DFT results

reaction O2* → 2 O* on Ru(0001) precovered with 2.9 tmm per nm², 1.02 nm² cell, tmm: trimethylenemethane / rev-vdW-DF2 (remark: this method missed its lab check on clean surfaces' barriers; any barrier to entering the layer is left out; no saddle, as the path falls straight to the products; the top lies below the separated reactants or products) / maximum energy along the proposed reaction path, relative to the gas-phase reactant: -2.34 eV
dissociation of adsorbed SiHI3 into adsorbed SiHI2 and I on Mo(321) / optB88-vdW//rev-vdW-DF2 (remark: the same calculation in rev-vdW-DF2 missed its lab check; it probably has a faster way to split; no saddle, as the path falls straight to the products; a reactant or product has no intact minimum; further bonds break past the saddle) / maximum energy along the proposed reaction path, relative to the gas-phase reactant: -4.97 eV
the reaction SiH2Cl2* → SiHCl2* + H* on Ir(111) / optB88-vdW//rev-vdW-DF2 (remark: the same calculation in rev-vdW-DF2 missed its lab check; it probably has a faster way to split; no saddle, as the path falls straight to the products; a reactant or product has no intact minimum) / maximum energy along the proposed reaction path, relative to the gas-phase reactant: -1.13 eV
dissociation of adsorbed WOBr4 into adsorbed WOBr3 and Br on W(110) / r²SCAN+rVV10//rev-vdW-DF2 (remark: the same calculation in rev-vdW-DF2 missed its lab check; no saddle, as the path falls straight to the products; a reactant or product has no intact minimum) / maximum energy along the proposed reaction path, relative to the gas-phase reactant: -6.08 eV
dissociation of adsorbed SiHCl3 into adsorbed SiCl3 and H on Rh(111) / RPBE//rev-vdW-DF2 (remark: it probably has a faster way to split; no saddle, as the path falls straight to the products; the top lies below the separated reactants or products) / maximum energy along the proposed reaction path, relative to the gas-phase reactant: 0.43 eV